DD-PBE0 on HSE06 geometries predicts that F on O's site next to Sc on Hf's site in HfO2 (Pca21) (charge +1, spin 1/2, on the O site with 3 Hf at a mean 2.10 Å, about C1 symmetry, nucleus: Sc with 6 O at 2.08 to 2.27 Å and 1 F at 2.15 Å, part of the defect, 2.27 Å from the atom with the most spin) (remark: not checked against measurements; a lower, rearranged state exists; the electron may be partly the host's own) has a scandium-45 quadrupole coupling constant (QCC) of 18.0 MHz.

r²SCAN on HSE06 geometries gives Sc on Hf's site in HfZrO4 (Pc) (polar orthorhombic phase, Hf and Zr in alternate (001) planes, charge +1, spin 1, about C1 symmetry, nucleus: Sc with 7 O at 2.08 to 2.25 Å, part of the defect, 2.15 Å from the atom with the most spin) (remark: not checked against measurements; a lower, rearranged state exists; the sign means little, as η is near 1) a scandium-45 quadrupole coupling constant (QCC) of 12.0 MHz.